intermediate in the aqueous cleavage of the B-O bond of [B(OH)3-OSiH3]⁻ (a cluster model of borosilicate glass) by water, 3 further explicit waters, in pure water, dissociative path; at this point: with the bond broken and nothing in its place / B3LYP-D4/C-PCM / B–O(leaving group) distance 3.498 Å
product complex of the gas-phase ligand exchange Rh(C2H4)2(acac) + BH3 → RhH(C2H4)2 + BH2OC(CH3)(CHC(CH3)(O)), singlet; acac: acetylacetonate / ωB97X-D3(BJ) / boron–oxygen distance for the bond that the reaction forms 1.53 Å / B–O Mayer BO (bond made in the reaction) 1.59